monoclinic YScMn2CSi2 [#8], vanadium incorporated on the Mn sublattice (site 1 of 2), 1 in 8; DFT (r2SCAN); energy of substitution: -0.17 eV
trigonal ordered Hf0.5Zr0.5S1.25Se0.75 [#156], As incorporated on the S sublattice (As_S) (site 5 of 5), 1 in 15; r2SCAN+D3(BJ)-ATM; energy of substitution: 3.06 eV
ScCu5Ga7 [Cm], Zn substituting for Ga (next to 4 Cu, 9 Ga and 1 Sc), 1 in 14; DFT (PBEsol); energy of substitution: 0.00 eV
hexagonal Ti4GaGeN2 [#187], Zn incorporated on the Ga sublattice (Zn_Ga), 1 in 4; MACE-MPA-0 (machine-learned potential); energy of substitution: 0.61 eV
rhombohedral Cd4Zn3S4Se3 [#160], Br incorporated on the S sublattice (Br_S) (site 3 of 4), 1 in 12; DFT (PBEsol) (remark: doubtful: it relaxed to a cell whose proportions differ from the given one's by over 8%); energy of substitution: 0.95 eV
monoclinic NaH3N2C2O3 [#11], P incorporated on the O sublattice (P_O) (site 1 of 3), 1 in 12; SevenNet-l3i5+D3(BJ) (machine-learned potential); energy of substitution: 3.32 eV
YScInAl [P4mm], Hg substituting for In, 1 in 8; DFT (r2SCAN); energy of substitution: 0.00 eV
Ca3MgPd8 [R3m], Cd substituting for Ca (next to 3 Ca, 1 Mg and 12 Pd), 1 in 12; DFT (PBEsol); energy of substitution: 1.37 eV